Calculated properties

With G0W0 with the Bethe-Salpeter equation (from r2SCAN), we obtain for SrK₂Br₃Cl (C2, no. 5) (remark: estimated for the indirect exciton, with the direct one at 6.51 eV) a calculated optical band gap (G0W0-BSE) of 6.43 eV.